CH3 adsorbate on the silicon-terminated (10-12) face of NbSi2 already covered by 15.6 additional silicon atoms per square nanometer, slab area 1.53 × 10⁻¹⁴ cm² per cell
functional: rev-vdW-DF2
remark: the surface itself rearranges; the layer rearranges into a lower form than its reference; an adsorbed state may be short-lived; the layer has a lower arrangement that the search missed; the layer is metastable
net Bader charge of the adsorbate: -0.63 e
ΔΦ_ads: -0.20 eV
highest-frequency harmonic mode of the adsorbate: 3020 cm^-1

H2O adsorbate on the silicon-terminated (111) face of NiSi2 already covered by 15.6 additional silicon atoms per square nanometer, slab area 1.15 × 10⁻¹⁴ cm² per cell
functional: rev-vdW-DF2
remark: this method missed its lab check on clean surfaces; it binds differently on the clean surface
change in adsorption energy relative to the clean surface (positive = weaker binding): 0.08 eV

amorphous In-Ga-Zn oxide (In:Ga:Zn = 3:2:1), O atom (neighbours Ga at 1.91 Å (which has 3 O), In at 2.20 Å (6 O), In at 2.25 Å (6 O), In at 2.27 Å (6 O); 2.53 Å from the defect) at an O vacancy with one H 2.0 Å away (charge -1; as H on metal; the missing O was bonded to 3 In and 1 Ga; the metals nearest to the vacant site are Ga at 1.8 Å, In at 1.8 Å, In at 2.2 Å, In at 2.4 Å and Ga at 3.8 Å)
functional: HSE06 ΔSCF on r²SCAN geometries
remark: not checked against measurements; a learned potential made the glass; it may ionize in a larger cell; metals trap two of the electrons, and in HSE06 such forms are almost never as stable as charge +1; without the cell's charged background, about 0.2 eV higher per unit of positive charge
ΔBE(O 1s) relative to the O mean in the defect-free film: -0.16 eV

the reaction H2* → 2 H* on Ni/Si-terminated NiSi(111) precovered with 6.9 Cl per nm², 1.16 nm² cell
functional: harmonic transition-state theory on rev-vdW-DF2
remark: this method missed its lab check on clean surfaces' barriers; DFT didn't follow the whole path
decadic logarithm of the forward rate coefficient in s⁻¹ at 200 °C: 4.5
decadic logarithm of the forward rate coefficient in s⁻¹ at 300 °C: 5.5
decadic logarithm of the forward rate coefficient in s⁻¹ at 400 °C: 6.2
log10 of the reactive sticking probability at 300 °C, assuming no blocking by the layer: -6.1